Relaxed structures from a DFT study of CHCHCCO adsorbed on Rh(100)

They can include metastable forms and reference structures, such as a clean host or a free molecule. Learned potentials proposed many of the starting structures, and made any amorphous part.

A slab (C4H2ORh80), relaxed in rev-vdW-DF2 with the first 48 atoms held:
87
Lattice="10.7803 0 0 0 10.7803 0 0 0 22.5" pbc="T T F"
Rh 0 0 6
Rh 2.695 0 6
Rh 5.39 0 6
Rh 8.085 0 6
Rh 0 2.695 6
Rh 2.695 2.695 6
Rh 5.39 2.695 6
Rh 8.085 2.695 6
Rh 0 5.39 6
Rh 2.695 5.39 6
Rh 5.39 5.39 6
Rh 8.085 5.39 6
Rh 0 8.085 6
Rh 2.695 8.085 6
Rh 5.39 8.085 6
Rh 8.085 8.085 6
Rh 1.347 1.347 7.906
Rh 4.043 1.347 7.906
Rh 6.738 1.347 7.906
Rh 9.433 1.347 7.906
Rh 1.347 4.043 7.906
Rh 4.043 4.043 7.906
Rh 6.738 4.043 7.906
Rh 9.433 4.043 7.906
Rh 1.347 6.738 7.906
Rh 4.043 6.738 7.906
Rh 6.738 6.738 7.906
Rh 9.433 6.738 7.906
Rh 1.347 9.433 7.906
Rh 4.043 9.433 7.906
Rh 6.738 9.433 7.906
Rh 9.433 9.433 7.906
Rh 0 0 9.811
Rh 2.695 0 9.811
Rh 5.39 0 9.811
Rh 8.085 0 9.811
Rh 0 2.695 9.811
Rh 2.695 2.695 9.811
Rh 5.39 2.695 9.811
Rh 8.085 2.695 9.811
Rh 0 5.39 9.811
Rh 2.695 5.39 9.811
Rh 5.39 5.39 9.811
Rh 8.085 5.39 9.811
Rh 0 8.085 9.811
Rh 2.695 8.085 9.811
Rh 5.39 8.085 9.811
Rh 8.085 8.085 9.811
Rh 1.35 1.336 11.733
Rh 4.042 1.343 11.73
Rh 6.742 1.352 11.735
Rh 9.427 1.356 11.735
Rh 1.365 4.029 11.706
Rh 4.055 4.04 11.726
Rh 6.745 4.049 11.737
Rh 9.423 4.044 11.728
Rh 1.359 6.735 11.733
Rh 4.043 6.741 11.746
Rh 6.742 6.74 11.749
Rh 9.435 6.737 11.73
Rh 1.345 9.418 11.744
Rh 4.042 9.435 11.729
Rh 6.732 9.437 11.728
Rh 9.423 9.442 11.718
Rh 10.776 0.026 13.546
Rh 0.004 2.693 13.543
Rh 2.7 2.688 13.549
Rh 8.076 0 13.552
Rh 5.393 2.698 13.552
Rh 8.083 2.719 13.56
Rh 0.048 5.302 13.568
Rh 2.718 5.358 13.569
Rh 5.404 5.383 13.558
Rh 5.373 8.095 13.554
Rh 8.08 8.088 13.62
Rh 10.751 8.193 13.629
Rh 2.698 10.768 13.557
Rh 5.386 10.774 13.553
Rh 8.146 5.434 13.681
Rh 2.663 8.031 13.663
C 0.366 6.676 14.967
C 8.624 6.792 15.153
C 1.759 7.044 15.269
C 9.954 7.209 15.556
H 7.853 6.853 15.939
O 2.355 7.133 16.324
H 10.042 7.851 16.445

A slab (C4H2ORh80), relaxed in rev-vdW-DF2 with the first 48 atoms held:
87
Lattice="10.7803 0 0 0 10.7803 0 0 0 22.5" pbc="T T F"
Rh 0 0 6
Rh 2.695 0 6
Rh 5.39 0 6
Rh 8.085 0 6
Rh 0 2.695 6
Rh 2.695 2.695 6
Rh 5.39 2.695 6
Rh 8.085 2.695 6
Rh 0 5.39 6
Rh 2.695 5.39 6
Rh 5.39 5.39 6
Rh 8.085 5.39 6
Rh 0 8.085 6
Rh 2.695 8.085 6
Rh 5.39 8.085 6
Rh 8.085 8.085 6
Rh 1.347 1.347 7.906
Rh 4.043 1.347 7.906
Rh 6.738 1.347 7.906
Rh 9.433 1.347 7.906
Rh 1.347 4.043 7.906
Rh 4.043 4.043 7.906
Rh 6.738 4.043 7.906
Rh 9.433 4.043 7.906
Rh 1.347 6.738 7.906
Rh 4.043 6.738 7.906
Rh 6.738 6.738 7.906
Rh 9.433 6.738 7.906
Rh 1.347 9.433 7.906
Rh 4.043 9.433 7.906
Rh 6.738 9.433 7.906
Rh 9.433 9.433 7.906
Rh 0 0 9.811
Rh 2.695 0 9.811
Rh 5.39 0 9.811
Rh 8.085 0 9.811
Rh 0 2.695 9.811
Rh 2.695 2.695 9.811
Rh 5.39 2.695 9.811
Rh 8.085 2.695 9.811
Rh 0 5.39 9.811
Rh 2.695 5.39 9.811
Rh 5.39 5.39 9.811
Rh 8.085 5.39 9.811
Rh 0 8.085 9.811
Rh 2.695 8.085 9.811
Rh 5.39 8.085 9.811
Rh 8.085 8.085 9.811
Rh 1.345 1.348 11.746
Rh 6.743 1.346 11.731
Rh 9.43 1.347 11.729
Rh 4.045 1.36 11.726
Rh 1.345 4.047 11.749
Rh 4.036 4.05 11.737
Rh 6.733 4.047 11.735
Rh 9.428 4.037 11.728
Rh 1.348 6.74 11.73
Rh 4.041 6.728 11.728
Rh 6.729 6.732 11.735
Rh 9.424 6.728 11.717
Rh 1.35 9.444 11.733
Rh 6.749 9.435 11.733
Rh 9.447 9.43 11.744
Rh 4.056 9.45 11.706
Rh 5.397 0.005 13.549
Rh 5.392 8.089 13.543
Rh 8.059 8.081 13.546
Rh 2.726 0.022 13.57
Rh 8.098 0.003 13.557
Rh 2.702 2.709 13.558
Rh 5.387 2.698 13.553
Rh 8.092 2.691 13.552
Rh 10.771 2.678 13.554
Rh 5.366 5.388 13.56
Rh 8.085 5.381 13.552
Rh 10.777 5.385 13.621
Rh 2.783 8.133 13.568
Rh 10.673 8.056 13.629
Rh 2.651 5.452 13.682
Rh 0.055 10.748 13.663
C 1.409 8.453 14.966
C 1.293 5.931 15.152
C 1.047 9.848 15.269
C 0.877 7.262 15.557
H 1.232 5.159 15.939
O 0.962 10.444 16.324
H 0.237 7.348 16.447

A slab (C4H2ORh80), relaxed in rev-vdW-DF2 with the first 48 atoms held:
87
Lattice="10.7803 0 0 0 10.7803 0 0 0 22.5" pbc="T T F"
Rh 0 0 6
Rh 2.695 0 6
Rh 5.39 0 6
Rh 8.085 0 6
Rh 0 2.695 6
Rh 2.695 2.695 6
Rh 5.39 2.695 6
Rh 8.085 2.695 6
Rh 0 5.39 6
Rh 2.695 5.39 6
Rh 5.39 5.39 6
Rh 8.085 5.39 6
Rh 0 8.085 6
Rh 2.695 8.085 6
Rh 5.39 8.085 6
Rh 8.085 8.085 6
Rh 1.347 1.347 7.906
Rh 4.043 1.347 7.906
Rh 6.738 1.347 7.906
Rh 9.433 1.347 7.906
Rh 1.347 4.043 7.906
Rh 4.043 4.043 7.906
Rh 6.738 4.043 7.906
Rh 9.433 4.043 7.906
Rh 1.347 6.738 7.906
Rh 4.043 6.738 7.906
Rh 6.738 6.738 7.906
Rh 9.433 6.738 7.906
Rh 1.347 9.433 7.906
Rh 4.043 9.433 7.906
Rh 6.738 9.433 7.906
Rh 9.433 9.433 7.906
Rh 0 0 9.811
Rh 2.695 0 9.811
Rh 5.39 0 9.811
Rh 8.085 0 9.811
Rh 0 2.695 9.811
Rh 2.695 2.695 9.811
Rh 5.39 2.695 9.811
Rh 8.085 2.695 9.811
Rh 0 5.39 9.811
Rh 2.695 5.39 9.811
Rh 5.39 5.39 9.811
Rh 8.085 5.39 9.811
Rh 0 8.085 9.811
Rh 2.695 8.085 9.811
Rh 5.39 8.085 9.811
Rh 8.085 8.085 9.811
Rh 1.341 1.347 11.736
Rh 4.037 1.343 11.732
Rh 6.729 1.35 11.723
Rh 9.433 1.341 11.75
Rh 1.346 4.031 11.728
Rh 4.036 4.044 11.728
Rh 6.746 4.056 11.736
Rh 1.358 6.715 11.705
Rh 4.049 6.734 11.73
Rh 9.429 6.727 11.732
Rh 4.039 9.44 11.732
Rh 6.734 9.433 11.723
Rh 9.439 9.435 11.725
Rh 1.356 9.459 11.71
Rh 9.436 4.041 11.754
Rh 6.751 6.735 11.753
Rh 5.386 2.692 13.55
Rh 8.075 2.681 13.545
Rh 0.132 8.072 13.535
Rh 2.711 8.085 13.537
Rh 5.371 8.089 13.547
Rh 2.671 0.006 13.559
Rh 5.39 0.008 13.551
Rh 0.008 2.693 13.563
Rh 2.685 2.695 13.552
Rh 2.669 5.386 13.554
Rh 5.36 5.384 13.552
Rh 8.003 8.102 13.626
Rh 8.084 10.77 13.622
Rh 7.999 5.335 13.692
Rh 10.743 5.426 13.659
Rh 10.733 10.725 13.691
C 9.572 7.722 14.932
C 9.417 6.28 15.04
C 9.364 10.217 15.157
C 8.981 8.868 15.551
H 9.281 0.201 15.948
O 8.783 5.561 15.853
H 8.356 8.747 16.447

A slab (C4H2ORh80), relaxed in rev-vdW-DF2 with the first 48 atoms held:
87
Lattice="10.7803 0 0 0 10.7803 0 0 0 22.5" pbc="T T F"
Rh 0 0 6
Rh 2.695 0 6
Rh 5.39 0 6
Rh 8.085 0 6
Rh 0 2.695 6
Rh 2.695 2.695 6
Rh 5.39 2.695 6
Rh 8.085 2.695 6
Rh 0 5.39 6
Rh 2.695 5.39 6
Rh 5.39 5.39 6
Rh 8.085 5.39 6
Rh 0 8.085 6
Rh 2.695 8.085 6
Rh 5.39 8.085 6
Rh 8.085 8.085 6
Rh 1.347 1.347 7.906
Rh 4.043 1.347 7.906
Rh 6.738 1.347 7.906
Rh 9.433 1.347 7.906
Rh 1.347 4.043 7.906
Rh 4.043 4.043 7.906
Rh 6.738 4.043 7.906
Rh 9.433 4.043 7.906
Rh 1.347 6.738 7.906
Rh 4.043 6.738 7.906
Rh 6.738 6.738 7.906
Rh 9.433 6.738 7.906
Rh 1.347 9.433 7.906
Rh 4.043 9.433 7.906
Rh 6.738 9.433 7.906
Rh 9.433 9.433 7.906
Rh 0 0 9.811
Rh 2.695 0 9.811
Rh 5.39 0 9.811
Rh 8.085 0 9.811
Rh 0 2.695 9.811
Rh 2.695 2.695 9.811
Rh 5.39 2.695 9.811
Rh 8.085 2.695 9.811
Rh 0 5.39 9.811
Rh 2.695 5.39 9.811
Rh 5.39 5.39 9.811
Rh 8.085 5.39 9.811
Rh 0 8.085 9.811
Rh 2.695 8.085 9.811
Rh 5.39 8.085 9.811
Rh 8.085 8.085 9.811
Rh 9.447 1.345 11.744
Rh 1.35 1.359 11.732
Rh 4.056 1.365 11.706
Rh 6.749 1.35 11.733
Rh 1.345 4.043 11.747
Rh 6.742 4.042 11.731
Rh 9.43 4.042 11.729
Rh 4.045 4.056 11.726
Rh 1.345 6.742 11.749
Rh 4.036 6.745 11.737
Rh 6.733 6.742 11.735
Rh 9.428 6.733 11.728
Rh 1.349 9.435 11.73
Rh 4.041 9.423 11.728
Rh 6.729 9.427 11.735
Rh 9.424 9.423 11.718
Rh 5.392 0.004 13.543
Rh 5.397 2.7 13.549
Rh 8.06 10.776 13.546
Rh 2.783 0.048 13.567
Rh 2.725 2.717 13.572
Rh 8.098 2.698 13.557
Rh 2.702 5.405 13.558
Rh 5.387 5.393 13.553
Rh 8.092 5.386 13.553
Rh 10.771 5.374 13.554
Rh 5.366 8.083 13.56
Rh 8.085 8.077 13.552
Rh 10.777 8.081 13.621
Rh 10.674 10.752 13.63
Rh 0.054 2.664 13.662
Rh 2.651 8.147 13.682
C 1.411 0.371 14.964
C 1.292 8.629 15.152
C 1.054 1.767 15.265
C 0.878 9.96 15.557
H 1.23 7.858 15.939
O 0.974 2.366 16.32
H 0.24 10.048 16.449

A slab (C4H2ORh80), relaxed in rev-vdW-DF2 with the first 48 atoms held:
87
Lattice="10.7803 0 0 0 10.7803 0 0 0 22.5" pbc="T T F"
Rh 0 0 6
Rh 2.695 0 6
Rh 5.39 0 6
Rh 8.085 0 6
Rh 0 2.695 6
Rh 2.695 2.695 6
Rh 5.39 2.695 6
Rh 8.085 2.695 6
Rh 0 5.39 6
Rh 2.695 5.39 6
Rh 5.39 5.39 6
Rh 8.085 5.39 6
Rh 0 8.085 6
Rh 2.695 8.085 6
Rh 5.39 8.085 6
Rh 8.085 8.085 6
Rh 1.347 1.347 7.906
Rh 4.043 1.347 7.906
Rh 6.738 1.347 7.906
Rh 9.433 1.347 7.906
Rh 1.347 4.043 7.906
Rh 4.043 4.043 7.906
Rh 6.738 4.043 7.906
Rh 9.433 4.043 7.906
Rh 1.347 6.738 7.906
Rh 4.043 6.738 7.906
Rh 6.738 6.738 7.906
Rh 9.433 6.738 7.906
Rh 1.347 9.433 7.906
Rh 4.043 9.433 7.906
Rh 6.738 9.433 7.906
Rh 9.433 9.433 7.906
Rh 0 0 9.811
Rh 2.695 0 9.811
Rh 5.39 0 9.811
Rh 8.085 0 9.811
Rh 0 2.695 9.811
Rh 2.695 2.695 9.811
Rh 5.39 2.695 9.811
Rh 8.085 2.695 9.811
Rh 0 5.39 9.811
Rh 2.695 5.39 9.811
Rh 5.39 5.39 9.811
Rh 8.085 5.39 9.811
Rh 0 8.085 9.811
Rh 2.695 8.085 9.811
Rh 5.39 8.085 9.811
Rh 8.085 8.085 9.811
Rh 1.36 1.338 11.736
Rh 4.04 1.341 11.736
Rh 6.748 1.361 11.713
Rh 9.444 1.351 11.719
Rh 1.352 4.035 11.729
Rh 4.042 4.037 11.739
Rh 9.431 4.044 11.72
Rh 6.731 4.055 11.734
Rh 1.349 6.73 11.718
Rh 4.041 6.738 11.737
Rh 9.427 6.737 11.724
Rh 1.348 9.43 11.742
Rh 6.747 9.436 11.736
Rh 9.44 9.431 11.727
Rh 6.709 6.758 11.752
Rh 4.05 9.429 11.752
Rh 0.007 0.016 13.548
Rh 8.118 0.019 13.534
Rh 0 2.693 13.549
Rh 8.091 2.702 13.548
Rh 2.684 5.367 13.549
Rh 10.773 5.379 13.547
Rh 8.095 8.08 13.543
Rh 5.451 0.055 13.602
Rh 2.694 2.673 13.558
Rh 5.397 2.693 13.551
Rh 5.384 5.39 13.562
Rh 8.084 5.394 13.552
Rh 10.735 8.073 13.558
Rh 2.739 0.002 13.671
Rh 2.614 7.994 13.679
Rh 5.403 8.072 13.713
C 3.14 9.415 15.14
C 5.631 9.609 15.165
C 1.956 8.711 15.479
C 4.438 9.007 15.629
H 6.531 9.571 15.792
O 1.058 8.504 16.244
H 4.464 8.334 16.498
